DFT results

| formula | space group | method | remark | result | expt. |
|---|---|---|---|---|---|
| ordered ZnTe$_{0.25}$Se$_{0.75}$ | P$\bar{4}$3m | r²SCAN | - | thermal expansion contribution to the band gap temperature coefficient at 300 K -0.06 meV/K; zero-point lattice expansion (ZPLE) contribution to the band gap ZPR -11 meV; lattice-expansion term of the band-gap renormalisation at 300 K -22 meV | - |
| GaCuSiSe$_4$ | I$\bar{4}$ | r²SCAN | - | temperature derivative of the energy gap at 300 K -0.62 meV/K; ΔE$_g$(ZPR) -94 meV; band-gap renormalisation ΔE$_g$ at T = 300 K -227 meV; band gap shift ΔE$_g$ at 300 K relative to 0 K -133 meV; average electronic permittivity ε$_{el}$ 7.50 | - |
| SrBa$_5$O$_6$ | C2/m | r²SCAN | - | temperature derivative of the energy gap at 300 K -0.11 meV/K; ΔE$_g$(ZPR) -304 meV; band-gap renormalisation ΔE$_g$ at T = 300 K -286 meV; band gap shift ΔE$_g$ at 300 K relative to 0 K 18 meV; average electronic permittivity ε$_{el}$ 3.80 | - |
| ordered Hf$_{0.25}$Zr$_{0.75}$O$_2$ | I$\bar{4}$2m | r²SCAN | - | temperature derivative of the energy gap at 300 K -0.65 meV/K; ΔE$_g$(ZPR) -547 meV; band-gap renormalisation ΔE$_g$ at T = 300 K -649 meV; band gap shift ΔE$_g$ at 300 K relative to 0 K -102 meV; average electronic permittivity ε$_{el}$ 5.00 | - |
| Tm$_3$NdS$_6$ | P2$_1$/m | r²SCAN | 4f levels left out | (∂E$_g$/∂T)_V at 300 K -0.31 meV/K; constant-volume zero-point band-gap renormalisation -119 meV; electron-phonon renormalization of the band gap at 300 K (fixed lattice) -173 meV | - |
| enargite-type Cu$_3$PS$_4$ | - | r²SCAN | - | thermal expansion contribution to the band gap temperature coefficient at 300 K -0.06 meV/K; zero-point lattice expansion (ZPLE) contribution to the band gap ZPR -15 meV; lattice-expansion term of the band-gap renormalisation at 300 K -26 meV | - |
| stannite ZnCu$_2$SiTe$_4$ | I$\bar{4}$2m | r²SCAN | - | temperature derivative of the energy gap at 300 K -0.19 meV/K; ΔE$_g$(ZPR) -30 meV; band-gap renormalisation ΔE$_g$ at T = 300 K -70 meV; band gap shift ΔE$_g$ at 300 K relative to 0 K -40 meV; average electronic permittivity ε$_{el}$ 11.10 | - |
| Ca2Ta2O7 | Fd-3m | r²SCAN | - | (∂E$_g$/∂T)_V at 300 K -0.65 meV/K; constant-volume zero-point band-gap renormalisation -536 meV; electron-phonon renormalization of the band gap at 300 K (fixed lattice) -632 meV | - |
| BeAs$_2$ | C2/c | r²SCAN | - | (∂E$_g$/∂T)_V at 300 K -0.22 meV/K; constant-volume zero-point band-gap renormalisation -57 meV; electron-phonon renormalization of the band gap at 300 K (fixed lattice) -96 meV | - |
| double perovskite TiMgLa$_2$O$_6$ | - | r²SCAN | - | (∂E$_g$/∂T)_V at 300 K -0.62 meV/K; constant-volume zero-point band-gap renormalisation -544 meV; electron-phonon renormalization of the band gap at 300 K (fixed lattice) -631 meV | - |
| B4 MgSe | - | r²SCAN | - | thermal expansion contribution to the band gap temperature coefficient at 300 K -0.16 meV/K; zero-point lattice expansion (ZPLE) contribution to the band gap ZPR -35 meV; lattice-expansion term of the band-gap renormalisation at 300 K -62 meV | - |
| BaSi$_2$As$_2$ | P4$_2$mc | r²SCAN | - | thermal expansion contribution to the band gap temperature coefficient at 300 K 0.04 meV/K; zero-point lattice expansion (ZPLE) contribution to the band gap ZPR 8 meV; lattice-expansion term of the band-gap renormalisation at 300 K 18 meV | - |
| FeSi$_2$ | Cmce | r²SCAN | - | (∂E$_g$/∂T)_V at 300 K -0.30 meV/K; constant-volume zero-point band-gap renormalisation -105 meV; electron-phonon renormalization of the band gap at 300 K (fixed lattice) -153 meV | - |
| ordered Hg$_{0.25}$Cd$_{0.75}$Se | P$\bar{4}$3m | r²SCAN | - | (∂E$_g$/∂T)_V at 300 K -0.09 meV/K; constant-volume zero-point band-gap renormalisation -38 meV; electron-phonon renormalization of the band gap at 300 K (fixed lattice) -53 meV | - |
| chalcopyrite InCuS$_2$ | I$\bar{4}$2d | r²SCAN | - | thermal expansion contribution to the band gap temperature coefficient at 300 K -0.10 meV/K; zero-point lattice expansion (ZPLE) contribution to the band gap ZPR -21 meV; lattice-expansion term of the band-gap renormalisation at 300 K -39 meV | - |
| SrMg$_2$P$_2$O$_8$ | P$\bar{3}$ | r²SCAN | - | temperature derivative of the energy gap at 300 K -1.85 meV/K; ΔE$_g$(ZPR) -883 meV; band-gap renormalisation ΔE$_g$ at T = 300 K -1247 meV; band gap shift ΔE$_g$ at 300 K relative to 0 K -364 meV; average electronic permittivity ε$_{el}$ 2.40 | - |
| chalcopyrite CdSiAs2 | I-42d | r²SCAN | - | temperature derivative of the energy gap at 300 K -0.43 meV/K; ΔE$_g$(ZPR) -73 meV; band-gap renormalisation ΔE$_g$ at T = 300 K -161 meV; band gap shift ΔE$_g$ at 300 K relative to 0 K -88 meV; average electronic permittivity ε$_{el}$ 11.40 | electronic permittivity 11.6 (in the basal plane) |
| InAgS$_2$ | R$\bar{3}$m | r²SCAN | - | (∂E$_g$/∂T)_V at 300 K -0.05 meV/K; constant-volume zero-point band-gap renormalisation -52 meV; electron-phonon renormalization of the band gap at 300 K (fixed lattice) -57 meV | - |
| wurtzite ZnO | P63mc | r²SCAN | - | thermal expansion contribution to the band gap temperature coefficient at 300 K -0.02 meV/K; zero-point lattice expansion (ZPLE) contribution to the band gap ZPR -11 meV; lattice-expansion term of the band-gap renormalisation at 300 K -13 meV | - |
| Zn$_2$SrAs$_2$ | P$\bar{3}$m1 | r²SCAN | - | (∂E$_g$/∂T)_V at 300 K -0.08 meV/K; constant-volume zero-point band-gap renormalisation -36 meV; electron-phonon renormalization of the band gap at 300 K (fixed lattice) -51 meV | - |
| SiN2 | Pa-3 | r²SCAN | - | temperature derivative of the energy gap at 300 K -0.42 meV/K; ΔE$_g$(ZPR) -739 meV; band-gap renormalisation ΔE$_g$ at T = 300 K -779 meV; band gap shift ΔE$_g$ at 300 K relative to 0 K -40 meV; average electronic permittivity ε$_{el}$ 5.20 | - |
| Fr2PdCl6 | Fm-3m | r²SCAN | - | (∂E$_g$/∂T)_V at 300 K -1.34 meV/K; constant-volume zero-point band-gap renormalisation -204 meV; electron-phonon renormalization of the band gap at 300 K (fixed lattice) -510 meV | - |
| ordered CdTe$_{0.25}$Se$_{0.75}$ | Pmm2 | r²SCAN | - | (∂E$_g$/∂T)_V at 300 K -0.35 meV/K; constant-volume zero-point band-gap renormalisation -49 meV; electron-phonon renormalization of the band gap at 300 K (fixed lattice) -136 meV | - |
| Ba2(BO3)I | P-3m1 | r²SCAN | - | (∂E$_g$/∂T)_V at 300 K -0.98 meV/K; constant-volume zero-point band-gap renormalisation -374 meV; electron-phonon renormalization of the band gap at 300 K (fixed lattice) -576 meV | - |